Simulation summary

GaAl (10-10) (R-3m, rhombohedral), film 5.0 angstroms in thickness / PET-MAD-S 1.6 (machine-learned potential) / surface energy 0.63 J/m2
SiO₂ (010) (Cc, monoclinic), film 8.7 angstroms in thickness / PBE+D3 (remark: doubtful: it includes the strain energy of another functional's geometry) / surface energy 1.83 J/m2 [experiment: SiO2 (amorphous): mean surface energy 0.26 J/m² (296 K, total surface energy, anhydrous, heat of solution)]
Pd₂GeSi (100) (P2₁, monoclinic), film 4.9 angstroms in thickness / PW91 (remark: doubtful: it includes the strain energy of another functional's geometry) / surface energy 0.60 J/m2
Al₅PAs₄ (100) (Imm2, orthorhombic), film 6.0 angstroms in thickness / PBEsol / surface energy 0.90 J/m2
LiCoO₂ (11-20) (P6₃mc, hexagonal), film 7.1 angstroms in thickness / revTPSS (remark: doubtful: it includes the strain energy of another functional's geometry) / surface energy 2.33 J/m2
LaScSb (100) (I4/mmm, tetragonal), film 9.0 angstroms in thickness / PBEsol / surface energy 1.09 J/m2
rutile TiO2 (P42/mnm), (001) surface, 7.4 Å film / PBE (remark: doubtful: it includes the strain energy of another functional's geometry) / surface energy 1.55 J/m2 [experiment: TiO2 (rutile, P42/mnm): mean surface energy 2.2 J/m² (calorimetry)]
LiAgCl₂ (110) (P4/mmm, tetragonal), film 10.7 angstroms in thickness / RPBE (remark: doubtful: it includes the strain energy of another functional's geometry) / surface energy -0.09 J/m2
PdNiGe (P4/nmm), (001) surface, 18.9 Å film / PBE / surface energy 1.03 J/m2
Ir₂Co₃ (001) (Immm, orthorhombic), film 19.4 angstroms in thickness / BLYP (remark: doubtful: it includes the strain energy of another functional's geometry) / surface energy 2.23 J/m2
Si2CGe (P63mc), (11-20) surface, 6.9 Å film / optB88-vdW / surface energy 0.44 J/m2
Ag₂NiSn (100) (P4/nmm, tetragonal), film 4.2 angstroms in thickness / PET-OMat-S (machine-learned potential) / surface energy 0.81 J/m2
Sc₂InN₃ (100) (C2/m, monoclinic), film 4.7 angstroms in thickness / LDA / surface energy 2.64 J/m2
Ta₂O₅ (010) (Pmmn, orthorhombic), film 6.6 angstroms in thickness / MACE-MPA-0 (machine-learned potential) (remark: doubtful) / surface energy 0.70 J/m2
Fe₃Co₂ (010) (Fmmm, orthorhombic), film 5.9 angstroms in thickness / EAM (force field) / surface energy 1.69 J/m2
Ti₂HfCN₂ (110) (I4/mmm, tetragonal), film 6.6 angstroms in thickness / PBEsol (remark: doubtful: it includes the strain energy of another functional's geometry) / surface energy 1.55 J/m2
orthorhombic NiSi (100) (Pnma, orthorhombic), film 5.1 angstroms in thickness / LDA (remark: doubtful: it includes the strain energy of another functional's geometry) / surface energy 2.53 J/m2
bcc Mo (110), film 11.2 angstroms in thickness / PW91 (remark: doubtful: it includes the strain energy of another functional's geometry) / surface energy 2.82 J/m2 [experiment: Mo (bcc, Im-3m): mean surface energy 2.2 J/m²]
W₂MoSi₆ (001) (Fmmm, orthorhombic), film 6.8 angstroms in thickness / revPBE (remark: doubtful: it includes the strain energy of another functional's geometry) / surface energy 2.24 J/m2
rock-salt PbTe (110) (Fm-3m, cubic), film 18.2 angstroms in thickness / PBEsol / surface energy 0.36 J/m2
MnP-type PdSi (Pnma), (100) surface, 11.1 Å film / optB88-vdW / surface energy 1.72 J/m2
FeSbAs (100) (Pmn2₁, orthorhombic), film 6.1 angstroms in thickness / PBE (remark: doubtful) / surface energy 1.13 J/m2
InScAl₂O₆ (010) (P2₁/c, monoclinic), film 5.1 angstroms in thickness / SevenNet-0 (machine-learned potential) / surface energy 0.90 J/m2
zinc-blende CdS (F-43m), (110) surface, 6.3 Å film / Stillinger-Weber (force field) / surface energy 0.92 J/m2
CuPt-ordered InGaSb₂ (11-20), film 4.5 angstroms in thickness / PBEsol / surface energy 0.40 J/m2
fct CoPt (110), film 9.5 angstroms in thickness / PET-OMat-S (machine-learned potential) / surface energy 2.18 J/m2
theta-Al₂O₃ (100), film 5.8 angstroms in thickness / WC (remark: doubtful: it includes the strain energy of another functional's geometry) / surface energy 0.97 J/m2 [experiment: Al2O3 (phase not stated): mean surface energy 0.9 J/m²]
TaNbN₂ (11-20) (P-6m2, hexagonal), film 7.4 angstroms in thickness / PBE / surface energy 2.95 J/m2
CuAl2-type CrSb₂ (101), film 4.3 angstroms in thickness / CHGNet 0.3.0 (machine-learned potential) / surface energy 0.36 J/m2
Fe₂Ni₃ (001) (Immm, orthorhombic), film 19.0 angstroms in thickness / LDA (remark: doubtful: it includes the strain energy of another functional's geometry) / surface energy 3.38 J/m2
fcc Ir (110) (Fm-3m, cubic), film 8.1 angstroms in thickness / SevenNet-l3i5 (machine-learned potential) / surface energy 2.75 J/m2
half-Heusler NiMnSb (110) (F-43m, cubic), film 10.3 angstroms in thickness / SevenNet-l3i5 (machine-learned potential) / surface energy 1.21 J/m2